Relaxed structures from a DFT study of a Si vacancy near the interface of SiO2 on 4H-SiC(11-20)

They can include metastable forms and reference structures, such as a clean host or a free molecule. Learned potentials proposed many of the starting structures, and made any amorphous part.

A periodic cell (C160H8O114Si211, charge +1, net moment 1 μB), relaxed in HSE06:
493
Lattice="10.6618 10.0772 0 -10.6618 10.0772 0 0.455 0.5969 26.1351" pbc="T T T"
C -2.555 12.188 0.542
C 8.107 12.187 0.542
C 4.547 7.068 0.65
C -4.246 9.516 0.622
C 6.417 9.514 0.62
Si -7.86 10.228 0.636
Si 2.804 10.214 0.617
C 2.831 12.143 0.591
C -7.837 12.151 0.596
Si 4.575 5.181 0.733
C -6.111 7.072 0.673
Si -4.319 7.617 0.678
Si 6.341 7.615 0.67
Si -2.544 10.284 0.731
Si 8.118 10.283 0.731
Si 4.572 15.26 0.738
Si 1.023 2.632 0.772
C 0.934 4.527 0.796
C -4.325 4.591 0.84
Si -0.74 5.348 0.806
C -0.614 7.216 0.757
C -9.58 9.514 0.769
C 1.081 9.506 0.756
Si 1.028 12.707 0.776
Si -4.329 12.799 0.782
Si 6.333 12.799 0.785
C 0.939 14.604 0.792
C -4.322 14.669 0.837
Si -0.735 15.427 0.803
C -0.609 17.297 0.757
Si 1.173 7.663 0.901
Si 1.177 17.747 0.91
Si -1.642 2.726 2.15
Si -1.639 12.803 2.147
Si 0.126 0.17 2.237
C -3.392 7.106 2.238
C 7.269 7.105 2.233
Si 3.719 7.707 2.247
Si -1.616 7.769 2.248
C -6.987 9.614 2.208
C 3.675 9.61 2.196
C -1.646 9.655 2.242
C 9.014 9.656 2.244
Si -5.213 10.223 2.17
Si 0.129 10.244 2.23
Si 5.449 10.221 2.167
Si -6.965 12.742 2.192
Si 3.699 12.738 2.192
Si -1.616 17.847 2.246
C 0.118 2.053 2.267
C 3.685 4.548 2.251
C -1.636 4.617 2.287
Si -3.412 5.222 2.326
Si 1.911 5.158 2.3
Si -6.942 7.71 2.262
C -5.201 12.111 2.267
C 0.122 12.129 2.268
C 5.462 12.109 2.27
C 3.685 14.623 2.255
C -1.632 14.695 2.283
Si 1.913 15.235 2.301
Si -3.41 15.299 2.323
C 1.984 7.028 2.383
C 1.985 17.106 2.39
C -4.306 9.616 3.735
C 6.355 9.615 3.733
Si 2.8 10.241 3.749
C -7.87 12.136 3.747
C 2.793 12.133 3.746
C -2.529 12.164 3.727
C 8.132 12.165 3.731
Si 1.011 2.679 3.799
C -4.314 4.571 3.828
C 1.016 4.56 3.83
Si -0.752 5.213 3.819
Si 4.577 5.198 3.788
C -6.05 7.098 3.788
C -0.746 7.114 3.796
C 4.612 7.098 3.778
Si -4.283 7.731 3.777
Si 1.036 7.718 3.831
Si 6.378 7.731 3.773
C -9.635 9.609 3.776
C 1.028 9.607 3.771
Si -7.862 10.244 3.756
Si -2.536 10.272 3.766
Si 8.125 10.272 3.768
Si -4.312 12.758 3.788
Si 1.012 12.755 3.799
Si 6.349 12.758 3.791
C -4.314 14.648 3.825
C 1.017 14.637 3.829
Si -0.75 15.29 3.815
Si 4.577 15.275 3.792
C -0.747 17.192 3.796
Si 1.035 17.796 3.835
Si 0.13 0.17 5.314
C 0.124 2.06 5.332
Si -1.648 2.695 5.297
C -1.645 4.582 5.343
C 3.686 4.575 5.324
Si -3.421 5.21 5.346
Si 1.912 5.204 5.346
C -3.41 7.106 5.323
C 7.252 7.106 5.323
Si -6.964 7.725 5.317
Si -1.639 7.735 5.324
Si 3.698 7.725 5.309
C -6.976 9.614 5.301
C -1.65 9.626 5.307
C 3.687 9.614 5.296
C 9.011 9.627 5.309
Si -5.201 10.245 5.29
Si 0.131 10.246 5.311
Si 5.461 10.245 5.288
C -5.202 12.138 5.319
C 0.126 12.136 5.33
C 5.461 12.138 5.324
Si -6.98 12.762 5.294
Si -1.647 12.771 5.293
Si 3.682 12.761 5.296
C -1.645 14.659 5.336
C 3.686 14.651 5.328
Si -3.42 15.287 5.342
Si 1.913 15.281 5.345
Si -1.64 17.814 5.324
C 1.922 7.1 5.357
C 1.921 17.177 5.361
C 4.584 7.104 6.848
C -4.315 9.619 6.84
C 6.348 9.62 6.839
Si -7.867 10.249 6.841
Si 2.794 10.248 6.836
Si -2.539 10.252 6.842
Si 8.123 10.256 6.842
C -7.872 12.143 6.836
C -2.541 12.146 6.836
C 2.791 12.142 6.838
C 8.121 12.149 6.843
Si 1.013 2.691 6.865
C -4.311 4.58 6.878
C 1.02 4.579 6.88
Si -0.754 5.214 6.869
Si 4.577 5.209 6.855
C -6.08 7.104 6.855
C -0.749 7.109 6.863
Si -4.306 7.731 6.852
Si 1.027 7.73 6.873
Si 6.356 7.732 6.852
C -9.645 9.62 6.858
C 1.018 9.618 6.854
Si -4.317 12.767 6.853
Si 1.014 12.766 6.863
Si 6.345 12.769 6.859
C -4.311 14.657 6.873
C 1.02 14.655 6.877
Si -0.753 15.29 6.859
Si 4.576 15.287 6.862
C -0.751 17.188 6.863
Si 1.026 17.809 6.876
C 0.119 2.074 8.41
Si -1.655 2.699 8.386
C -1.644 4.586 8.402
C 3.688 4.581 8.393
Si -3.421 5.217 8.405
Si 1.914 5.213 8.408
C -3.417 7.11 8.394
C 1.919 7.108 8.406
C 7.248 7.11 8.401
Si -6.973 7.731 8.384
Si -1.641 7.734 8.392
Si 3.692 7.731 8.376
C -6.984 9.62 8.384
C -1.653 9.622 8.383
C 3.681 9.62 8.381
C 9.008 9.627 8.385
Si -5.208 10.251 8.381
Si 0.122 10.252 8.389
Si 5.454 10.255 8.376
Si 10.786 10.258 8.392
C -5.21 12.146 8.39
C 0.12 12.146 8.406
C 5.452 12.148 8.4
Si -6.986 12.768 8.372
Si -1.655 12.77 8.377
Si 3.674 12.769 8.377
C -1.645 14.66 8.386
C 3.685 14.657 8.4
Si -3.417 15.29 8.397
Si 1.911 15.289 8.405
C 1.912 17.186 8.411
Si -1.641 17.816 8.39
Si 1.007 2.7 9.95
C -4.313 4.591 9.947
Si -0.747 5.218 9.929
Si 4.587 5.21 9.921
C -6.086 7.107 9.916
C -0.74 7.11 9.927
C 4.593 7.106 9.907
Si -4.307 7.736 9.924
Si 1.032 7.735 9.935
Si 6.358 7.742 9.924
C -9.658 9.632 9.937
C -4.327 9.622 9.927
C 1.007 9.627 9.934
C 6.34 9.63 9.925
Si -2.55 10.249 9.914
Si -7.878 10.252 9.92
Si 2.782 10.251 9.915
Si 8.117 10.264 9.912
C -7.885 12.145 9.902
C -2.554 12.144 9.91
C 2.777 12.144 9.908
C 8.11 12.156 9.928
Si -4.326 12.768 9.928
Si 1.001 12.772 9.948
Si 6.334 12.781 9.939
C -4.304 14.662 9.938
C 1.021 14.661 9.941
Si -0.748 15.292 9.905
Si 4.57 15.292 9.937
C -0.749 17.191 9.93
Si 1.023 17.818 9.937
C 1.033 4.586 9.955
Si -6.978 7.724 11.442
Si 3.707 7.724 11.427
C -1.664 9.622 11.449
Si 5.425 10.28 11.443
Si -6.998 12.765 11.424
Si -1.681 12.764 11.445
Si 3.648 12.776 11.438
C -1.635 14.659 11.419
C 0.101 2.095 11.514
Si -1.669 2.712 11.46
C -1.638 4.597 11.462
C 3.726 4.574 11.467
Si -3.421 5.231 11.476
Si 1.944 5.215 11.486
C -3.395 7.128 11.46
C 1.94 7.111 11.469
C 7.281 7.118 11.494
Si -1.617 7.741 11.459
C -7 9.61 11.464
C 3.673 9.614 11.459
C 8.998 9.641 11.454
Si -5.234 10.258 11.462
Si 0.108 10.263 11.469
Si 10.776 10.277 11.472
C -5.236 12.142 11.456
C 0.091 12.163 11.508
C 5.428 12.165 11.485
C 3.672 14.658 11.477
Si -3.395 15.284 11.457
Si 1.9 15.296 11.48
C 1.898 17.191 11.479
Si -1.619 17.835 11.454
C 4.68 7.04 12.917
C -6.031 7.065 12.92
Si 6.347 7.803 12.928
C -7.933 12.117 12.904
C 2.709 12.129 12.914
Si -0.776 15.297 12.945
C -4.309 4.6 13.03
Si -0.712 5.244 12.971
Si 4.651 5.153 13.009
C -0.706 7.124 13.002
Si -4.296 7.774 12.975
Si 1.074 7.753 13.009
C 0.992 9.628 13.004
C -4.384 9.675 13.025
C 6.292 9.662 12.989
Si -7.904 10.246 12.994
Si -2.592 10.219 12.976
Si 2.749 10.25 12.985
Si 8.071 10.269 12.967
C -2.613 12.098 12.961
C 8.065 12.153 12.993
Si -4.368 12.734 13.018
Si 6.309 12.801 13.034
C -4.189 14.62 13.029
C 1.027 14.713 13.046
Si 4.563 15.265 13.025
C -0.777 17.195 13.029
Si 1.048 17.838 13.03
C 0.981 19.71 13.015
Si 1.01 2.735 13.061
C 1.087 4.631 13.056
Si 0.984 12.811 13.058
C -3.333 14.811 14.261
Si -1.697 2.758 14.438
Si -6.806 7.739 14.414
Si 3.862 7.698 14.389
Si -7.113 12.689 14.42
Si 3.531 12.703 14.437
Si -1.732 12.759 14.406
C -1.821 14.647 14.366
C -1.634 4.634 14.478
Si -3.394 5.329 14.505
C -3.409 7.19 14.513
C 2.091 7.22 14.529
O 7.188 7.489 14.528
Si -1.643 7.712 14.524
C 3.714 9.538 14.48
C -6.949 9.597 14.521
C -1.676 9.564 14.459
C 8.948 9.585 14.461
Si 0.028 10.227 14.502
Si 10.678 10.23 14.509
C 2.064 17.319 14.542
Si -1.696 17.83 14.511
C 0.045 2.049 14.588
C 3.751 4.499 14.553
Si 2.016 5.336 14.597
Si -5.213 10.348 14.649
Si 5.414 10.285 14.559
C 0.032 12.123 14.585
C 5.326 12.166 14.556
C -5.289 12.284 14.639
C 3.662 14.603 14.612
Si 1.907 15.438 14.598
H -2.174 9.938 15.361
H 8.469 9.985 15.362
O -4.02 14.855 15.448
H -7.842 12.226 15.62
H 2.852 12.162 15.632
O -5.91 7.326 15.748
O 4.846 7.275 15.685
Si -5.44 14.018 15.652
O 0.734 15.223 15.717
O 0.974 5.074 15.818
O -0.949 6.939 15.841
O -7.654 9.536 15.804
O 0.578 9.488 15.848
O 3.085 9.47 15.799
O 6.181 9.562 15.839
Si -0.883 15.378 15.839
O -1.266 16.98 15.837
O -4.264 5.034 15.853
Si -0.635 5.332 15.905
Si 1.789 8.425 15.948
O -4.459 9.52 15.86
O -2.262 12.374 15.929
O 5.443 12.798 15.857
O 0.501 19.517 15.856
O 0.322 2.449 15.971
Si -4.37 7.871 15.983
Si 6.274 7.952 15.995
O 8.445 12.439 15.958
O 0.278 12.545 15.971
Si 4.956 14.387 15.997
Si 1.766 18.51 15.97
Si -0.982 2.831 16.931
Si -1.052 12.877 16.915
O -1.051 4.447 17.206
O -5.853 14.167 17.197
O -1.218 14.494 17.157
O 7.021 7.532 17.347
O 1.691 7.634 17.331
O 1.647 17.691 17.342
O -3.723 7.512 17.428
O 4.351 14.697 17.444
O -0.977 2.089 18.324
O -1.037 12.163 18.324
Si -5.981 14.191 18.812
Si 1.741 7.798 18.933
Si -3.495 8.111 18.93
Si 7.229 8.103 18.898
Si 1.748 17.846 18.948
O -2.051 8.849 18.992
O 8.648 8.881 18.969
Si 4.558 14.359 19.003
O 5.883 8.972 19.105
O -7.331 7.985 19.193
O 3.306 8.08 19.229
O -4.797 9.044 19.169
O -6.575 12.79 19.272
O 3.943 12.922 19.3
O 3.727 5.252 19.445
O 0.625 8.888 19.351
O -4.493 14.372 19.386
O 6.125 14.351 19.359
O 0.663 18.98 19.355
O -6.968 10.366 19.614
O 3.843 10.467 19.609
O 1.441 6.436 19.749
O 1.416 16.525 19.83
Si -1.299 2.143 19.902
Si -6.252 8.975 19.861
Si 4.448 9.023 19.852
Si -1.34 12.18 19.91
O 3.789 15.424 19.912
Si -0.822 9.191 20.01
Si -0.784 19.307 20
O 7.288 7.027 20.087
O -3.478 7.058 20.145
O 1.751 1.932 20.235
Si -7.323 11.765 20.24
O -2.884 12.497 20.209
O 7.817 12.545 20.173
Si 3.329 11.811 20.264
O 1.729 11.986 20.286
O -0.948 10.729 20.434
O 9.738 10.764 20.434
Si 2.596 5.631 20.558
O -0.414 3.235 20.689
O -0.455 13.265 20.703
Si -3.761 13.754 20.69
Si 6.893 13.763 20.659
Si 2.485 15.762 20.795
O 1.927 4.34 21.237
Si 1.069 2.979 21.259
O -2.924 4.867 21.339
Si 1.015 13.02 21.306
O -2.869 14.92 21.338
O -0.921 8.413 21.41
O -6.083 8.613 21.421
O 4.65 8.655 21.407
O 1.79 14.432 21.364
O -0.893 18.534 21.399
Si -3.491 6.349 21.599
Si -3.395 16.42 21.564
O 3.2 6.501 21.785
O -6.894 11.822 21.789
O 3.745 11.849 21.818
O -4.841 13.338 21.79
O 5.832 13.296 21.756
O 3.011 16.662 22.039
O -5.003 6.352 22.185
O 5.763 6.393 22.151
Si 4.469 7.341 22.334
Si -6.262 7.345 22.406
O -2.553 7.012 22.73
Si -5.645 12.278 22.685
Si 5.023 12.276 22.688
O -2.46 17.077 22.698
O 1.059 2.371 22.765
Si -1.666 8.354 22.834
O 1.013 12.382 22.8
Si -1.629 18.45 22.826
O -4.732 11.01 23.013
O 5.924 10.997 23.016
O -2.654 9.582 23.153
O 8.007 9.568 23.155
O 4.33 7.825 23.87
O -6.27 7.878 23.925
O -0.529 8.269 23.987
Si -3.447 10.74 23.952
Si 7.214 10.732 23.951
O -2.56 12.098 23.963
O 8.097 12.093 23.963
O -6.149 12.961 24.044
O 4.55 12.983 24.047
O -0.496 18.373 23.981
O -0.617 3.766 24.06
O -0.61 13.85 24.075
Si 0.873 3.157 24.163
Si 0.867 13.209 24.178
O 2.23 4.05 24.363
O 2.234 14.089 24.358
O -3.062 4.549 24.468
O -3.058 14.63 24.465
Si -2.005 3.298 24.775
Si -2.002 13.378 24.777
Si 3.64 3.663 25.136
Si 3.649 13.736 25.136
Si -6.704 8.342 25.398
Si 3.945 8.318 25.359
Si -0.362 8.969 25.425
O -4.171 10.469 25.405
O 6.489 10.463 25.404
Si -0.35 19.056 25.429
O 4.334 5.079 25.549
Si -2.889 5.781 25.535
O -3.21 7.401 25.492
O 7.452 7.402 25.481
O -6.789 9.978 25.503
O 3.865 9.957 25.478
O -1.515 10.101 25.549
O 9.15 10.103 25.549
Si -2.886 15.86 25.533
O 0.779 2.458 25.627
O 0.963 9.944 25.553
O 0.77 12.523 25.646
O 4.323 15.161 25.555
O 0.969 20.034 25.564
O -1.281 5.633 25.708
O 2.461 7.725 25.717
H -4.645 12.962 25.749
O -1.279 15.719 25.706
O 2.471 17.818 25.728
H 6.017 12.958 25.755
H 1.912 5.526 26.06
H 1.919 15.601 26.057

A periodic cell (C160H8O114Si211), relaxed in HSE06:
493
Lattice="10.6618 10.0772 0 -10.6618 10.0772 0 0.455 0.5969 26.1351" pbc="T T T"
C -2.555 12.188 0.541
C 8.107 12.186 0.542
C -4.245 9.516 0.62
C 6.416 9.513 0.621
Si -7.859 10.227 0.637
Si 2.805 10.212 0.62
C 2.832 12.141 0.591
C -7.837 12.15 0.593
Si 4.575 5.179 0.733
C -6.11 7.071 0.672
C 4.546 7.066 0.652
Si -4.318 7.616 0.678
Si 6.341 7.614 0.671
Si -2.543 10.283 0.731
Si 8.117 10.282 0.733
Si 4.573 15.259 0.739
Si 1.022 2.63 0.771
C 0.934 4.526 0.795
C -4.324 4.59 0.84
Si -0.74 5.347 0.807
C -0.615 7.215 0.757
C -9.579 9.512 0.769
C 1.081 9.505 0.757
Si 1.028 12.705 0.774
Si -4.329 12.799 0.78
Si 6.333 12.797 0.786
C 0.939 14.602 0.791
C -4.322 14.668 0.835
Si -0.735 15.426 0.804
C -0.608 17.296 0.758
Si 1.172 7.662 0.905
Si 1.178 17.745 0.91
Si -1.639 12.802 2.148
Si 0.127 0.168 2.238
Si -1.642 2.724 2.151
C 3.684 4.546 2.249
C -3.392 7.104 2.237
C 7.269 7.104 2.231
Si -1.616 7.767 2.249
C -6.987 9.613 2.207
C 3.675 9.608 2.197
C -1.646 9.654 2.241
C 9.015 9.654 2.244
Si -5.213 10.221 2.17
Si 0.129 10.243 2.231
Si 5.449 10.219 2.169
Si -6.966 12.74 2.192
Si 3.699 12.736 2.193
Si -1.616 17.845 2.248
C 0.118 2.051 2.265
C -1.636 4.616 2.286
Si -3.412 5.22 2.327
Si 1.911 5.155 2.301
Si -6.941 7.708 2.263
Si 3.719 7.705 2.25
C -5.201 12.109 2.264
C 0.122 12.127 2.266
C 5.463 12.107 2.269
C 3.685 14.621 2.254
C -1.632 14.694 2.281
Si 1.913 15.233 2.301
Si -3.41 15.297 2.322
C 1.984 7.026 2.384
C 1.986 17.104 2.389
C -4.306 9.614 3.733
C 6.355 9.613 3.733
C -7.871 12.133 3.744
C 2.793 12.131 3.745
C -2.529 12.163 3.725
C 8.132 12.162 3.73
Si 1.01 2.676 3.799
C -4.314 4.569 3.827
C 1.015 4.558 3.829
Si -0.752 5.21 3.82
Si 4.577 5.196 3.788
C -6.05 7.096 3.787
C -0.746 7.112 3.795
C 4.612 7.096 3.778
Si -4.283 7.729 3.778
Si 1.036 7.716 3.833
Si 6.378 7.729 3.774
C -9.635 9.607 3.775
C 1.027 9.605 3.77
Si -7.862 10.242 3.758
Si 2.8 10.239 3.751
Si -2.535 10.27 3.767
Si 8.125 10.27 3.77
Si -4.312 12.756 3.787
Si 1.012 12.753 3.799
Si 6.349 12.755 3.793
C -4.314 14.646 3.82
C 1.017 14.635 3.827
Si -0.75 15.288 3.815
Si 4.577 15.273 3.794
C -0.747 17.19 3.795
Si 1.035 17.794 3.836
Si 0.13 0.168 5.316
C 0.124 2.058 5.33
Si -1.648 2.693 5.299
C -1.646 4.579 5.341
C 3.685 4.572 5.321
Si -3.421 5.207 5.348
Si 1.912 5.201 5.347
C -3.41 7.103 5.321
C 7.252 7.104 5.32
Si -6.964 7.722 5.319
Si -1.639 7.732 5.326
Si 3.699 7.722 5.313
C -6.976 9.612 5.3
C -1.65 9.623 5.305
C 3.687 9.611 5.295
C 9.01 9.625 5.308
Si -5.201 10.243 5.291
Si 0.131 10.243 5.313
Si 5.461 10.242 5.291
C -5.203 12.135 5.315
C 0.126 12.134 5.328
C 5.46 12.135 5.323
Si -6.98 12.759 5.295
Si -1.647 12.769 5.294
Si 3.682 12.758 5.297
C 3.686 14.649 5.327
C -1.645 14.656 5.333
Si -3.42 15.284 5.34
Si 1.913 15.279 5.346
Si -1.64 17.811 5.326
C 1.922 7.097 5.356
C 1.921 17.175 5.36
C 4.584 7.101 6.848
C -4.315 9.616 6.837
C 6.348 9.617 6.839
Si -7.868 10.246 6.843
Si -2.539 10.25 6.843
Si 2.795 10.245 6.839
Si 8.123 10.252 6.846
C -7.873 12.14 6.834
C -2.541 12.143 6.832
C 2.791 12.139 6.837
C 8.121 12.146 6.842
Si 1.013 2.687 6.866
C -4.312 4.577 6.876
C 1.02 4.575 6.878
Si -0.754 5.211 6.87
Si 4.577 5.206 6.855
C -6.08 7.101 6.854
C -0.749 7.106 6.861
Si -4.306 7.728 6.853
Si 1.028 7.727 6.876
Si 6.357 7.729 6.855
C -9.646 9.618 6.857
C 1.018 9.615 6.853
Si -4.318 12.764 6.852
Si 1.013 12.763 6.865
Si 6.344 12.765 6.861
C -4.311 14.655 6.864
C 1.02 14.652 6.874
Si -0.754 15.287 6.861
Si 4.576 15.284 6.864
C -0.751 17.185 6.862
Si 1.025 17.806 6.879
C 0.119 2.07 8.408
Si -1.655 2.695 8.388
C -1.645 4.582 8.4
C 3.687 4.577 8.388
Si -3.421 5.212 8.406
Si 1.915 5.209 8.409
C -3.417 7.105 8.391
C 1.92 7.105 8.405
C 7.248 7.107 8.398
Si -6.975 7.728 8.386
Si -1.64 7.731 8.393
Si 3.695 7.727 8.382
C -6.985 9.616 8.383
C -1.653 9.618 8.38
C 3.681 9.616 8.38
C 9.008 9.624 8.384
Si -5.209 10.248 8.381
Si 0.122 10.25 8.391
Si 5.455 10.251 8.381
Si 10.784 10.254 8.395
C -5.212 12.141 8.383
C 0.119 12.143 8.403
C 5.452 12.145 8.399
Si -6.986 12.765 8.374
Si -1.656 12.768 8.378
Si 3.673 12.766 8.379
C -1.644 14.658 8.381
C 3.684 14.654 8.398
Si -3.418 15.285 8.394
Si 1.91 15.286 8.408
C 1.911 17.183 8.411
Si -1.642 17.812 8.394
C -4.313 4.586 9.945
Si -0.747 5.214 9.929
Si 4.592 5.205 9.92
C -6.086 7.103 9.915
C -0.739 7.106 9.925
C 4.594 7.102 9.909
Si -4.308 7.732 9.924
Si 1.034 7.732 9.938
Si 6.361 7.739 9.933
C -9.659 9.628 9.937
C -4.327 9.615 9.922
C 1.007 9.624 9.932
C 6.34 9.628 9.926
Si -7.879 10.248 9.922
Si -2.551 10.247 9.913
Si 2.783 10.247 9.917
Si 8.116 10.259 9.917
C -7.886 12.14 9.901
C -2.555 12.14 9.906
C 2.776 12.14 9.905
C 8.11 12.152 9.927
Si -4.328 12.766 9.926
Si 0.999 12.77 9.95
Si 6.334 12.775 9.941
C -4.302 14.657 9.92
C 1.02 14.658 9.938
Si -0.754 15.288 9.911
Si 4.57 15.289 9.938
C -0.751 17.188 9.93
Si 1.019 17.813 9.941
Si 1.008 2.696 9.951
C 1.031 4.583 9.951
Si -6.982 7.721 11.444
Si 3.716 7.717 11.438
C -1.665 9.617 11.444
C -5.237 12.129 11.443
Si -6.993 12.76 11.425
Si -1.687 12.768 11.447
Si 3.647 12.772 11.438
C -1.641 14.659 11.415
C 0.104 2.092 11.515
Si -1.668 2.706 11.463
C -1.638 4.591 11.46
C 3.721 4.568 11.454
Si -3.42 5.227 11.476
Si 1.947 5.21 11.483
C -3.396 7.124 11.457
C 1.943 7.106 11.467
C 7.276 7.12 11.492
Si -1.618 7.739 11.458
C -7.002 9.605 11.463
C 3.672 9.61 11.458
C 8.997 9.639 11.453
Si -5.236 10.255 11.458
Si 0.104 10.262 11.469
Si 5.429 10.268 11.455
Si 10.775 10.272 11.476
C 0.088 12.161 11.504
C 5.428 12.159 11.483
C 3.673 14.655 11.473
Si -3.411 15.286 11.462
Si 1.898 15.292 11.482
C 1.896 17.187 11.479
Si -1.625 17.828 11.462
C 4.681 7.036 12.931
C -6.032 7.062 12.918
C -7.923 12.118 12.913
C 2.703 12.129 12.909
C -4.309 4.598 13.027
Si 4.668 5.146 12.987
Si -0.709 5.239 12.968
C -0.706 7.118 12.998
Si 1.074 7.75 13.007
Si -4.298 7.774 12.972
Si 6.367 7.76 12.977
C 0.988 9.624 13
C 6.289 9.647 13
C -4.386 9.67 13.02
Si -7.901 10.248 12.998
Si -2.595 10.22 12.971
Si 2.744 10.249 12.979
Si 8.067 10.255 12.974
C -2.616 12.091 12.954
C 8.063 12.146 12.994
Si -4.367 12.746 13.01
Si 6.308 12.798 13.032
C -4.199 14.6 12.996
C 1.03 14.711 13.04
Si -0.785 15.293 12.954
Si 4.561 15.263 13.024
C -0.784 17.19 13.032
Si 1.036 17.832 13.033
C 0.983 19.707 13.015
Si 1.019 2.731 13.064
C 1.089 4.628 13.052
Si 0.975 12.811 13.06
C -3.306 15.067 14.152
C -1.821 14.624 14.347
Si -1.695 2.751 14.436
Si -6.806 7.739 14.414
Si 3.859 7.704 14.397
Si -7.087 12.704 14.432
Si 3.523 12.708 14.43
Si -1.745 12.771 14.401
C 3.759 4.507 14.539
C -1.633 4.629 14.475
Si -3.393 5.326 14.502
C -3.408 7.185 14.508
C 2.086 7.221 14.527
Si -1.642 7.709 14.519
C 3.7 9.546 14.472
C -6.942 9.596 14.519
C -1.681 9.558 14.45
C 8.955 9.568 14.458
Si 0.022 10.225 14.5
Si 10.675 10.222 14.507
C 5.317 12.175 14.547
C 2.063 17.319 14.544
Si -1.741 17.796 14.518
C 0.046 2.044 14.585
Si 2.03 5.334 14.59
O 7.147 7.631 14.623
Si 5.4 10.297 14.562
Si -5.206 10.359 14.646
C 0.026 12.11 14.58
C -5.269 12.29 14.635
C 3.66 14.607 14.609
Si 1.899 15.437 14.597
H -2.177 9.936 15.351
H 8.465 9.968 15.354
O -4.039 14.988 15.405
H -7.825 12.232 15.624
H 2.846 12.17 15.627
Si -5.381 14.085 15.621
O -5.907 7.323 15.748
O 4.81 7.326 15.725
O 0.739 15.216 15.723
O 0.98 5.071 15.809
O -0.95 6.933 15.837
O -7.645 9.533 15.805
O 3.052 9.496 15.781
Si -0.891 15.359 15.807
O -1.274 16.964 15.842
O -4.264 5.034 15.852
Si -0.627 5.328 15.897
Si 1.779 8.428 15.939
O -4.455 9.518 15.856
O 0.55 9.471 15.85
O 6.112 9.637 15.902
O -2.273 12.349 15.924
O 5.441 12.801 15.85
O 0.509 19.529 15.862
O 0.328 2.444 15.968
Si -4.367 7.872 15.975
Si 6.231 8.022 16.04
O 8.449 12.438 15.96
O 0.271 12.53 15.968
Si 4.953 14.388 15.989
Si 1.768 18.516 15.965
Si -0.974 2.829 16.926
Si -1.066 12.872 16.899
O -1.221 14.485 17.141
O -1.042 4.445 17.204
O -5.833 14.19 17.173
O 1.697 7.64 17.329
O 1.657 17.709 17.349
O -3.715 7.516 17.423
O 6.983 7.595 17.39
O 4.355 14.694 17.444
O -0.965 2.089 18.323
O -1.048 12.167 18.319
Si -5.968 14.2 18.779
Si 1.756 7.792 18.927
Si -3.482 8.116 18.92
Si 7.215 8.152 18.927
Si 1.748 17.865 18.95
O -2.038 8.857 18.989
O 8.644 8.915 18.994
Si 4.563 14.352 19
O -7.328 7.985 19.217
O 3.328 8.051 19.226
O -4.788 9.044 19.169
O 5.883 9.041 19.167
O -6.574 12.801 19.245
O 4.025 12.881 19.291
O 3.743 5.254 19.437
O 0.644 8.885 19.36
O -4.486 14.37 19.379
O 6.126 14.399 19.377
O 0.667 19.004 19.361
O -6.955 10.374 19.596
O 3.748 10.44 19.633
O 1.45 6.43 19.745
O 1.403 16.547 19.834
Si -1.292 2.158 19.898
Si -6.243 8.984 19.859
Si 4.428 9.029 19.872
Si -1.342 12.186 19.9
O 3.745 15.378 19.912
Si -0.807 9.199 20.005
Si -0.779 19.33 20.011
O -3.458 7.066 20.14
O 7.275 7.061 20.105
O 1.758 1.93 20.227
Si -7.313 11.776 20.217
O -2.886 12.492 20.221
O 7.824 12.57 20.158
Si 3.329 11.826 20.261
O 1.741 12.074 20.265
O -0.927 10.739 20.427
Si 2.612 5.626 20.546
O 9.742 10.786 20.452
O -0.403 3.248 20.685
O -0.472 13.278 20.703
Si -3.758 13.76 20.684
Si 6.899 13.782 20.659
Si 2.465 15.78 20.799
O 1.946 4.333 21.229
Si 1.08 2.979 21.251
O -2.914 4.877 21.35
Si 0.999 13.059 21.308
O -2.869 14.933 21.326
O -0.916 8.425 21.408
O -6.07 8.638 21.424
O 4.624 8.66 21.428
O 1.739 14.486 21.41
O -0.883 18.55 21.407
Si -3.482 6.361 21.594
Si -3.395 16.43 21.566
O 3.205 6.488 21.787
O -6.881 11.83 21.767
O 3.748 11.864 21.815
O 5.847 13.299 21.759
O -4.833 13.354 21.795
O 3.02 16.685 22.026
O -4.998 6.367 22.171
O 5.767 6.402 22.166
Si 4.464 7.336 22.342
Si -6.254 7.363 22.398
O -2.549 7.023 22.73
Si -5.642 12.287 22.675
Si 5.029 12.283 22.685
O -2.451 17.077 22.699
O 1.064 2.374 22.759
Si -1.661 8.364 22.831
O 1.01 12.39 22.791
Si -1.625 18.452 22.828
O -4.729 11.019 23.01
O 5.923 10.999 23.015
O -2.651 9.59 23.152
O 8.005 9.566 23.159
O 4.324 7.815 23.88
O -6.265 7.882 23.923
Si -3.446 10.746 23.95
O -0.525 8.274 23.985
Si 7.212 10.732 23.951
O -2.556 12.102 23.964
O 8.096 12.092 23.963
O -6.157 12.96 24.037
O 4.555 12.986 24.046
O -0.494 18.374 23.985
O -0.618 3.763 24.057
O -0.607 13.854 24.078
Si 0.874 3.157 24.159
Si 0.869 13.21 24.175
O 2.228 4.053 24.363
O 2.238 14.087 24.358
O -3.061 4.548 24.468
O -3.056 14.631 24.463
Si -2.004 3.297 24.775
Si -1.999 13.381 24.779
Si 3.639 3.662 25.134
Si 3.652 13.734 25.137
Si -6.702 8.342 25.397
Si 3.943 8.314 25.365
Si -0.36 8.97 25.426
O -4.169 10.47 25.402
O 6.488 10.464 25.404
Si -0.35 19.056 25.432
O 4.335 5.077 25.547
Si -2.888 5.78 25.536
O -3.209 7.399 25.492
O 7.45 7.402 25.48
O -6.788 9.978 25.503
O 3.864 9.954 25.479
O -1.513 10.102 25.549
Si -2.887 15.861 25.532
O 0.78 2.457 25.623
O 0.965 9.943 25.553
O 9.15 10.102 25.55
O 0.773 12.521 25.642
O 4.324 15.16 25.555
O 0.969 20.034 25.565
O -1.28 5.631 25.707
O 2.459 7.723 25.721
H -4.643 12.963 25.746
O -1.279 15.722 25.706
O 2.472 17.819 25.726
H 6.018 12.958 25.755
H 1.911 5.525 26.06
H 1.919 15.6 26.056
